{"formula": "dititanium nitride", "sg": "P42/mnm", "case": "tungsten impurity atoms dissolved, Δμi ≤ 0 and vacancy E_f ≥ 0 as the only bounds on the rich limits, no limits from other compounds", "xc": "optB86b-vdW on r2SCAN geometries", "remark": "the same calculation in r2SCAN missed its lab check", "equilibrium activation energy for diffusion by the Ti vacancy mechanism, relative to its most stable site (Ti-rich limit) [eV]": 7.13, "equilibrium activation energy for diffusion by the Ti vacancy mechanism, relative to its most stable site (N-rich limit) [eV]": 4.96}
{"formula": "titanium disilicide", "sg": "Fddd", "case": "rhodium impurity atoms dissolved, Δμi ≤ 0 and vacancy E_f ≥ 0 as the only bounds on the rich limits, no limits from other compounds", "xc": "optB86b-vdW on r2SCAN geometries", "remark": "the same calculation in r2SCAN missed its lab check; this route is in doubt", "equilibrium activation energy for diffusion by the Ti vacancy mechanism, relative to its most stable site (Ti-rich limit) [eV]": 7.99, "equilibrium activation energy for diffusion by the Si vacancy mechanism, relative to its most stable site (Ti-rich limit) [eV]": 1.90, "equilibrium activation energy for diffusion by the Ti vacancy mechanism, relative to its most stable site (Si-rich limit) [eV]": 5.79, "equilibrium activation energy for diffusion by the Si vacancy mechanism, relative to its most stable site (Si-rich limit) [eV]": 4.65}
{"formula": "titanium nitride", "sg": "Fm-3m", "case": "copper impurity atoms dissolved, Δμi ≤ 0 and vacancy E_f ≥ 0 as the only bounds on the rich limits, no limits from other compounds", "xc": "r2SCAN meta-GGA", "remark": "this method missed its lab check", "equilibrium activation energy for diffusion by the Ti vacancy mechanism, relative to its most stable site (Ti-rich limit) [eV]": 5.37, "equilibrium activation energy for diffusion by the N vacancy mechanism, relative to its most stable site (Ti-rich limit) [eV]": 2.87, "equilibrium activation energy for diffusion by the Ti vacancy mechanism, relative to its most stable site (N-rich limit) [eV]": 2.94, "equilibrium activation energy for diffusion by the N vacancy mechanism, relative to its most stable site (N-rich limit) [eV]": 9.31}
{"formula": "titanium diboride", "sg": "P6/mmm", "case": "silver impurity atoms dissolved, Δμi ≤ 0 and vacancy E_f ≥ 0 as the only bounds on the rich limits, no limits from other compounds", "xc": "r2SCAN meta-GGA", "remark": "this method missed its lab check; may not be converged with the cell's size; this route is in doubt", "equilibrium activation energy for diffusion by the Ti vacancy mechanism, relative to its most stable site (Ti-rich limit) [eV]": 11.44, "equilibrium activation energy for diffusion by the Ti vacancy mechanism, relative to its most stable site (B-rich limit) [eV]": 6.90}
{"formula": "titanium carbide", "sg": "Fm-3m", "case": "tungsten impurity atoms dissolved, Δμi ≤ 0 and vacancy E_f ≥ 0 as the only bounds on the rich limits, no limits from other compounds", "xc": "PBEsol on r2SCAN geometries", "remark": "the same calculation in r2SCAN missed its lab check; this route is in doubt", "equilibrium activation energy for diffusion by the Ti vacancy mechanism, relative to its most stable site (Ti-rich limit) [eV]": 10.40, "equilibrium activation energy for diffusion by the Ti vacancy mechanism, relative to its most stable site (C-rich limit) [eV]": 9.73}
{"formula": "Ti5Si3", "sg": "P63/mcm", "case": "dissolved Ni, rich limits set by the pure elements or spontaneous vacancies, ignoring other compounds", "xc": "optB86b-vdW on r2SCAN geometries", "remark": "the same calculation in r2SCAN missed its lab check; a lower electronic state may exist; this route is in doubt", "equilibrium activation energy for diffusion by the Ti vacancy mechanism, relative to its most stable site (Ti-rich limit) [eV]": 6.52, "equilibrium activation energy for diffusion by the Ti vacancy mechanism, relative to its most stable site (Si-rich limit) [eV]": 3.92}